Computed values

Crystal	Space group	Method	Result	observed
Ta3MoCN3	Imm2	r²SCAN+rVV10	D_calc 13.54 g/cm3; energy relative to the most stable decomposition products 30 meV/atom; crystal binding energy relative to isolated atoms 7.73 eV atom⁻¹; total DOS at the Fermi energy 0.04 per eV per atom	-
Ba₂SiSe₄	P2₁/m	r²SCAN+rVV10	D_calc 4.89 g/cm3; energy relative to the most stable decomposition products -83 meV/atom; crystal binding energy relative to isolated atoms 4.59 eV atom⁻¹	density = 4.9 g/cm³ (monoclinic, calculated from X-ray cell)
Be₄Li₅N₃	R3̄m	r2SCAN	D_calc 1.43 g/cm3; energy relative to the most stable decomposition products 45 meV/atom; crystal binding energy relative to isolated atoms 3.83 eV atom⁻¹; total DOS at the Fermi energy 0.14 per eV per atom	-
Ca3PbN	Pm-3m	r2SCAN	D_calc 4.81 g/cm3; crystal binding energy relative to isolated atoms 3.70 eV atom⁻¹; total DOS at the Fermi energy 0.55 per eV per atom	-